crystal	space group	case	method	remark	result
interstitial H atom in the vicinity of the a-ZrO2/a-Al2O3 interface	-	within amorphous Al2O3, 0.3 Å off interface 2, attached to 1 O in charge state q = +1, to 2 Zr in charge state q = -1	HISS	one site in one model; the H stays a proton, with its electrons on the stack's own atoms; its depth differs with its charge; the same calculation in HSE06 missed its lab check	effective correlation energy U (charge 0) -2.49 eV
In-Zn-O in the amorphous phase (In:Zn at. ratio 1:5)	-	In atom (bonded to 5 O at 2.12 to 2.18 Å), defect-free, melt-quenched sample 3	LAK on r²SCAN geometries	such values missed their lab check, which had only other elements; a learned potential made the glass; the sign means little, as η is near 1	quadrupole coupling C_Q of ¹¹⁵In 141 MHz
Bi interstitial in a-TiSi	-	initially placed in the largest voids and relaxed, averaged over sites	PBEsol on r²SCAN geometries	the same calculation in r2SCAN missed its lab check; a learned potential made the glass; single hops understate the barrier to diffusion	barrier of the easiest single hop 1.94 eV; solution energy at the easiest hop's saddle (against bulk Bi) 3.52 eV
cubic platinum (Pt)	#225	(110)[1-10] shear loading, all other σij = 0	r²SCAN	a lower, probably false magnetic state was set aside; past the first instability in r2SCAN	strain normal to the plane (at 7% shear strain) -0.5 %; strain normal to the plane (at 10.5% shear strain) -1.2 %; strain normal to the plane (at 14% shear strain) -1.9 %; strain normal to the plane (at 17.5% shear strain) -2.7 %; strain normal to the plane (at 19.2% shear strain) -3.1 %; strain normal to the plane (at 20.1% shear strain) -3.3 %
MgZnO2 (Pmc2₁) with 3.12% Mo on the Mg site, 6.6×10²⁰ Mo atoms/cm³	-	ordered alloy, periodic array of neutral dopants, at the undoped r2SCAN lattice, site symmetry 1, no spin-orbit coupling	TASK on r²SCAN geometries	the same calculation in HSE06 missed its lab check; another form is close in energy, and other methods may prefer it; dopant states pin the Fermi level, so the carrier count is an estimate	optical effective mass along a (undoped host with as many electrons in rigid bands) 0.414 m_e; optical effective mass along b (undoped host with as many electrons in rigid bands) 0.441 m_e; optical effective mass along c (undoped host with as many electrons in rigid bands) 0.428 m_e
dissociation of adsorbed Al(N(CH₃)₂)2(EtCp) into Al(N(CH₃)₂)(EtCp) and N(CH₃)₂, both adsorbed, on Al/Ru-terminated RuAl(110)	-	-	optB88-vdW//rev-vdW-DF2	the same calculation in rev-vdW-DF2 missed its lab check	energy of the transition state relative to the gas-phase reactant -2.75 eV
macedonite (lead(II) titanate)	-	beryllium dopant on a lead site	HSE06	-	only stable charge 0.00 e
amorphous In-Ga oxide (In:Ga = 3:1)	-	In atom (bonded to 6 O; 3.80 Å from the defect) at an O vacancy with one H 2.3 Å away (charge -1; as H on metal; the missing O was bonded to 3 In; the metals nearest to the vacant site are In at 1.3 Å, In at 2.0 Å, In at 2.5 Å, In at 3.7 Å and In at 3.8 Å)	HSE06 on r²SCAN geometries	such values missed their lab check, which had only other elements; a learned potential made the glass; the structure isn't a minimum in HSE06; it may ionize in a larger cell; metals trap two of the electrons, and in HSE06 such forms are almost never as stable as charge +1	quadrupole coupling C_Q of ¹¹⁵In 169 MHz
single Al adatom on clean TaC(100)	-	not reacted with the substrate	GGA-PBEsol	the same calculation in r2SCAN+rVV10 missed its lab check	binding energy against the free atom (positive if bound) 3.38 eV
(001) silicon with a Si4O5N2 overlayer	-	Si dangling bond (backed by three Si, a model of the Pb1 centre) with Sb in place of the Si near the interface, located in Si, interface 2 at a distance of 1.1 Å	HISS	one site in one model; not checked against measurements	passivation reaction energy (negative if exothermic) exchanging atoms with rhombohedral Sb and Si (Fermi level at mid-gap of Si) -0.76 eV
intermediate in the gas-phase ligand-exchange reaction HfH(CH3O)3 + BH3 → HfH2(CH3O)2 + BH2OCH3	-	singlet, with both the reactant and the product bonds	PW6B95-D3(BJ)//ωB97X-D3(BJ)	not checked against measurements	enthalpy at 298 K relative to the separated reactants -128.7 kJ/mol
monoclinic hafnium(IV) oxide	#14	indium dopant on a hafnium site neighboring a sulfur dopant on an oxygen site, charge +3, on the O site with 4 Hf at 2.14 to 2.25 Å, atom: Hf with 6 O at 1.97 to 2.34 Å and 1 S at 2.67 Å, 2.4 Å from the defect	HSE06 ΔSCF on r²SCAN geometries	such values missed their lab check, which had only other elements; the frozen core may make Hf's shifts 10 to 20% too large	core-level Hf 4f binding-energy shift (relative to the perfect crystal) 0.44 eV
amorphous In-Ga-Zn oxide (In:Ga:Zn = 3:2:1)	-	O atom (bonded to 1 In and 2 Ga; 2.15 Å from the defect) at interstitial H (charge +1; as a hydroxyl; nearest metals In at 2.5 Å, In at 2.5 Å, In at 2.6 Å, In at 3.1 Å and Ga at 3.3 Å)	r²SCAN	not checked against measurements; a learned potential made the glass; without the cell's charged background, about 0.2 eV higher per unit of positive charge; with the core hole its sign may differ	initial-state O 1s binding-energy shift (relative to its element's mean in the defect-free film) 0.13 eV; initial-state O 1s binding-energy shift (relative to the same atom without the defect) 0.10 eV
ZrO2 with the monoclinic P21/c structure, Ho acceptors on 6.25% of the cation sublattice, O-site vacancies (1.56%) providing charge compensation	-	fully relaxed, single Zr30Ho2O63 SQS	HSE06 on r²SCAN+rVV10 geometries	not checked against measurements	energy relative to the polar Pca21 phase -57.0 meV per formula unit
initially adsorbate-free monoclinic ZrO2(001) (restructured, HCl uptake of 11.2 molecules nm⁻²)	-	cell area 1.07 nm²	r²SCAN+rVV10	a rebuilt layer, which a real surface needn't reach	mean Bader charge before the modification (surface O bonded to 1 H of the added atoms) -1.27 e; mean Bader charge after the modification (surface O bonded to 1 H of the added atoms) -1.30 e; mean length of the intact back bonds to Zr before the modification (surface O bonded to 1 H of the added atoms) 2.034 Å; mean length of the intact back bonds to Zr after the modification (surface O bonded to 1 H of the added atoms) 2.129 Å
amorphous Si3N4 substrate covered with NH2 at 4.3 per nm² and NH at 4.3 per nm²	-	etch step (*N)3SiF + HCl(g) → (*N)2SiClF + *NH (HCl breaking the Si-N back bond), Si center, neighbors before reaction F (1.61 Å), N (1.74 Å), N (1.74 Å) and N (1.75 Å), scission of the 1.74 Å bond, 1.16 nm² cell	transition-state theory on rev-vdW-DF2//r²SCAN+rVV10	r2SCAN+rVV10 missed its lab check on barriers; a higher saddle may lie on the way; a proton is already shared or passed in the adsorbed state; its edge-sharing tetrahedra may be unusually reactive; one patch of a glass that a learned potential made; one site of one small amorphous model; the saddle covers only a later part of the step; the surface is metastable, as it has a lower form	log10 of the rate constant of crossing the barrier in s⁻¹ (from the adsorbed state, 25 °C) -24.2; log10 of the rate constant of crossing the barrier in s⁻¹ (from the adsorbed state, 250 °C) -8.4; log10 of the rate constant of crossing the barrier in s⁻¹ (from the adsorbed state, 600 °C) 0.1
N substituting for O near the a-SiO2/a-InGaZnO4 interface	-	within non-crystalline InGaZnO4, 6.3 Å from interface no. 2	TASK	one site in one model; includes a wider rearrangement of the stack; the same calculation in HSE06 missed its lab check	transition level above valence band of amorphous InGaZnO4 (+2/-1) 1.34 eV
fluorine-passivated Si(100)-2×1 surface with one fluorine atom on each dimer atom	-	etch step CF3(g) → CF3 (on the site's neighbour Si), with none of the surface's bonds parted (the first reaction of CF3• near the Si-Si back bond of (*Si)2(*SiF)SiF), in-plane cell area of 1.18 nm²	r²SCAN+rVV10	-	zero-point correction to the activation barrier (from the adsorbed state) -0.01 eV; zero-point correction to the transition-state energy (relative to the separated reactants) 0.01 eV; zero-point correction to the adsorption energy before reaction 0.02 eV; zero-point correction to the reaction energy (from the separated reactants to the product) 0.03 eV
Al2SbAs	P-4m2	interstitial Ta, an ordered alloy	r²SCAN+rVV10 with HSE06 band edges	a lower state may be missing	zero phonon line (hole capture at charge +1) 0.77 eV; relaxation energy (hole capture at charge +1) 0.14 eV; mean phonon energy (hole capture at charge +1) 34 meV; lower bound on the Huang Rhys factor (hole capture at charge +1) 4.1; classical barrier to nonradiative capture (hole capture at charge +1) 0.70 eV; emission width at 300 K (hole capture at charge +1) 0.21 eV
Si3N4/Al0.25Ga0.75N structure with polar interfaces	-	Si atom (bonded to 2 N at 1.81 to 1.85 Å and 2 Si at 2.25 to 2.32 Å; 1.1 Å from the defect's centre; 3.7 Å into the amorphous Si3N4 from the interface at the N face (000-1) of Al0.25Ga0.75N) at an N vacancy (charge -1; 3.7 Å into the amorphous Si3N4 from the interface at the N face (000-1) of Al0.25Ga0.75N) in a stack	PBEsol ΔSCF on HSE06 geometries	atoms' shifts narrowly missed their lab check; one small model of the interface; the frozen core made Si's shifts 12% too large in test molecules	core-level Si 2p binding-energy shift (relative to the same atom without the defect) -1.58 eV; initial-state part of the Si 2p shift (relative to the same atom without the defect) -1.24 eV; final-state (screening) part of the Si 2p shift (relative to the same atom without the defect) -0.34 eV
gaseous Ta(CH3O)(CO)4	-	-	ωB97X-D3(BJ)	-	dipole moment 3.85 D
In-Zn-O in the amorphous phase (In:Zn at. ratio 1:2)	-	Zn atom (bonded to 4 O; 3.32 Å from the defect) at an O vacancy (charge +2; the missing O was bonded to 1 In and 3 Zn; nearest metals Zn at 1.8 Å, In at 2.5 Å, Zn at 2.5 Å, Zn at 2.6 Å and In at 3.3 Å)	r²SCAN	not checked against measurements; a learned potential made the glass; includes a lasting rearrangement of the glass; without the cell's charged background, about 0.2 eV higher per unit of positive charge; with the core hole its sign may differ	initial-state Zn 1s binding-energy shift (relative to its element's mean in the defect-free film) 0.08 eV; initial-state Zn 1s binding-energy shift (relative to the same atom without the defect) 0.01 eV
pristine Co(0001)	-	Cl atom (bonded to Zr, and to 2 Co of the surface; one of 2 alike) of intact adsorbed ZrCl4, adsorbed at an areal density of 1.19/nm²	RPBE ΔSCF on r²SCAN+rVV10 geometries	its lab check passed, but had no case like this	core-level Cl 2p3/2 binding energy (from the Fermi level, calibrated to one measured line) 198.94 eV
cubic diamond (carbon)	-	ruthenium on a lattice site, charge +1, spin 1/2, about D2d symmetry, nucleus: C with 3 C at 1.51 to 1.52 Å and 1 Ru at 1.82 Å, 1.82 Å from the atom with the most spin, mean of 4 alike	PBEsol on HSE06 geometries	another electronic state than HSE06's; not a gapped ground state in this method	isotropic ¹³C hyperfine coupling a -4.21 MHz; axial ¹³C hyperfine coupling b (A∥ = a + 2b) 0.70 MHz; net spin on the atom (in its Voronoi cell) 0.007 electrons